Simulation summary

Formula; Case; Functional; Remark; Result
Ru(0001), with a full layer of H in fcc hollows; recoil ejection of RuH from the surface, RuH with its shared ligands kicked outward normal to the surface, its Ru bonded to 9 surface Ru and 2 surface H atoms, its H atoms making 2 bonds to surface Ru, Ru 1.04 Å under the uppermost atom, 1.01 nm², 0 K; r²SCAN molecular dynamics; not checked against measurements; "outward kinetic energy left to the Ru once it has escaped (estimated after a recoil of 8.631 eV) 0.21 eV; outward kinetic energy left to the Ru once it has escaped (estimated after a recoil of 12.38 eV) 3.96 eV"
fifth intermediate in the aqueous cleavage of the Si-N bond of Si(NHSiH3)(NH2)2-NHSiH3 (a cluster model of silicon nitride) by water; "3 further explicit waters, in pure water, associative path; at this point: adduct"; B3LYP-D4/C-PCM; -; "Si-N distance (bond to the leaving group) 2.111 Å; Si-O distance (new bond) 1.609 Å; angle between the new bond and the bond to the leaving group 91 degrees"